Simulation summary

Calculations on an O atom (neighbours Ga at 1.85 Å (which has 4 O), Ga at 1.96 Å (4 O), Zn at 2.00 Å (4 O); 2.29 Å from the defect) at an O vacancy (charge +2; the missing O was bonded to 1 In, 1 Ga and 1 Zn; nearest metals In at 1.9 Å, Zn at 2.0 Å, Ga at 2.5 Å, Ga at 3.1 Å and Ga at 3.3 Å) in amorphous InGaZnO4 cooled from the melt at 270 K/ps with r²SCAN ΔSCF (remark: not checked against measurements; a learned potential made the glass; without the cell's charged background, about 0.2 eV higher per unit of positive charge) yield an E_B(O 1s) − ⟨E_B(O 1s, defect-free film)⟩ of 0.85 eV.